Zr₄CN₃ (P1̄), neutral V_Zr (site 5 of 5), 32-atom supercell by HSE06 → density of states within about 0.4 eV of the Fermi level 0.203 states/eV per atom
Pd9Cu2Bi (P4/mmm), Au substituting for Pd (site 2 of 4), 1 in 18 by PBEsol → density of states within about 0.4 eV of the Fermi level 0.825 states/eV per atom
LaZn₄ (Cmcm), neutral V_La, 30-atom supercell by PBEsol → density of states within about 0.4 eV of the Fermi level 0.609 states/eV per atom
Y2Rh3Au (R-3m), neutral Y vacancy, 24-atom cell by r²SCAN → density of states within about 0.4 eV of the Fermi level 0.726 states/eV per atom
ZrCuGeAs (P4/nmm), Si_Ge, Si doping level: 12.5% by PBEsol → density of states within about 0.4 eV of the Fermi level 0.183 states/eV per atom
Hf₃Zr₃CN₃ (Cm), Bi_Hf (next to 3 N), 1 out of 9 by MS-B86bl → density of states within about 0.4 eV of the Fermi level 0.417 states/eV per atom
PdCu₅ (Cmmm), Zn_Pd, Zn doping level: 16.7% by HSE06 → density of states within about 0.4 eV of the Fermi level 0.228 states/eV per atom
La₂Pt₃HfGe₄ (C222) by optB88-vdW → density of states within about 0.4 eV of the Fermi level 0.395 states/eV per atom